Calculated properties

Formula & Symmetry & Case & Method & Remark & Result \\
\hline
RhTe2 & Pnnm & +0.5% uniaxial strain along [010] & DFT (PBEsol) & - & energy relative to the unstrained structure 0.195 meV atom⁻¹; uniaxial stress (tension positive) 0.612 GPa \\
Pt3In2 intermetallic & P63/mmc & -0.75% uniaxial strain along [0001] & PET-OMAD-S (machine-learned potential) & - & energy relative to the unstrained structure 0.491 meV atom⁻¹; uniaxial stress (tension positive) -1.199 GPa \\
chromium(III) selenide (Cr2Se3) & R-3 & +1.5% uniaxial strain along [0001] & SevenNet-0 (machine-learned potential) & - & energy relative to the unstrained structure 0.805 meV atom⁻¹; uniaxial stress (tension positive) 0.850 GPa \\
Si5Ge3Sn2 & R3m & +1.5% biaxial strain in the (0001) plane, other dimensions held & GFN1-xTB (tight binding) & - & energy relative to the unstrained structure 5.103 meV atom⁻¹; mean in-plane stress (negative in compression) 2.233 GPa \\
Y2SiWO8 & I-4 & +1.5% uniaxial strain along [001] & DFT (PBEsol) & - & energy relative to the unstrained structure 1.454 meV atom⁻¹; uniaxial stress (tension positive) 2.881 GPa \\
Ga6AlP7 & R3m & +3% uniaxial strain along [11-20] & PET-OMat-S+D3(BJ) (machine-learned potential) & - & energy relative to the unstrained structure 6.964 meV atom⁻¹; uniaxial stress (tension positive) 3.610 GPa \\
GeSiN2O & Cm & +3% uniaxial strain along [010] & PET-OMAD-S+D3(BJ) (machine-learned potential) & - & energy relative to the unstrained structure 7.078 meV atom⁻¹; uniaxial stress (tension positive) 6.228 GPa \\
thallium indium nitride (TlInN2) & P3m1 & -1% biaxial strain in the (10-10) plane & PET-MAD-S 1.6 (machine-learned potential) & - & energy relative to the unstrained structure 1.801 meV atom⁻¹; mean in-plane stress (negative in compression) -1.795 GPa \\
wurtzite silicon carbide & - & -1.5% uniaxial strain along [0001] & PET-OMAD-S (machine-learned potential) & - & energy relative to the unstrained structure 4.086 meV atom⁻¹; uniaxial stress (tension positive) -8.533 GPa \\
tetragonal silicon disulfide & - & +1.5% biaxial strain in the (001) plane, other dimensions held & PET-OMat-S (machine-learned potential) & - & energy relative to the unstrained structure 1.432 meV atom⁻¹; mean in-plane stress (negative in compression) 0.640 GPa \\
Ga2CS & P3m1 & +2.4% biaxial strain in the (10-10) plane & PET-MAD-S 1.6 (machine-learned potential) & - & energy relative to the unstrained structure 10.94 meV atom⁻¹; mean in-plane stress (negative in compression) 4.237 GPa \\
lithium tantalum niobium oxide (Li2TaNbO6) & C2/m & +1.2% uniaxial strain along [100] & PET-OMat-S (machine-learned potential) & - & energy relative to the unstrained structure 0.768 meV atom⁻¹; uniaxial stress (tension positive) 1.658 GPa \\
In3Ga5N4As4 & P3m1 & -1.5% uniaxial strain along [1-100] & PET-MAD-S 1.6 (machine-learned potential) & - & energy relative to the unstrained structure 1.160 meV atom⁻¹; uniaxial stress (tension positive) -1.366 GPa \\
MnO2 & P42nm & +3% biaxial strain in the (001) plane & r2SCAN meta-GGA & doubtful & energy relative to the unstrained structure 20.34 meV atom⁻¹ \\
barium hafnium titanium oxide (Ba3HfTi2O9) & Cm & -2.25% biaxial strain in the (001) plane & MACE-MPA-0 (machine-learned potential) & - & energy relative to the unstrained structure 12.73 meV atom⁻¹; mean in-plane stress (negative in compression) -6.618 GPa \\
Si5Ge3 & P-43m & -3% biaxial strain in the (110) plane & GFN1-xTB (tight binding) & - & energy relative to the unstrained structure 20.05 meV atom⁻¹; mean in-plane stress (negative in compression) -4.685 GPa \\